Calculated properties

Compound  Space group  Case  Functional  Remark  Result
Sc2CdGa  Fm-3m  on the lattice of Sc2ZnGa  HSE06 hybrid DFT  -  near-Fermi-level density of states (DOS, window half-width ≈ 0.2 eV) 0.499 states/eV per atom; average Fermi velocity 4.258 10⁵ m/s
Sr₂Ru₄Ge₂AsP  Amm2, No. 38  +2% biaxial strain in (100), no Poisson relaxation  MGGAC  doubtful  near-Fermi-level density of states (DOS, window half-width ≈ 0.2 eV) 0.439 states/eV per atom
VPd₂Al  Fm3̄m, No. 225  -  GGA-PBEsol  not the ground state  near-Fermi-level density of states (DOS, window half-width ≈ 0.2 eV) 1.212 states/eV per atom; average Fermi velocity 2.241 10⁵ m/s; DOS spin polarization near EF 50.50 %; elastic stiffness c11 172.5 GPa; elastic stiffness c12 179.3 GPa; elastic stiffness c44 93.30 GPa
Ga₂AlPSb₂  P3m1, No. 156  +1.5% strain applied along the [11̄00] axis  HSE06 hybrid DFT  -  near-Fermi-level density of states (DOS, window half-width ≈ 0.2 eV) 0.015 states/eV per atom